{"compound": "tetragonal WNi4Pt5", "space_group": "P4/mmm", "method": "r²SCAN", "shear modulus μ [GPa]": 108, "E [GPa]": 282, "Poisson ratio": 0.31, "mass per unit volume [g/cc]": 17.1, "bulk modulus B [GPa]": 242, "universal anisotropy": 0.44}